Simulation summary

Crystal & Case & Functional & Remark & Impurity segregation energy with respect to the substitutional position in bulk Cu (negative = attractive) [eV] \\
\hline
Ru at the fcc Cu Σ13 (320)[001] symmetric tilt boundary & substituting on the most compressed Cu site, one solute atom per 0.69 nm² & r2SCAN & this method missed its lab check & 0.40 \\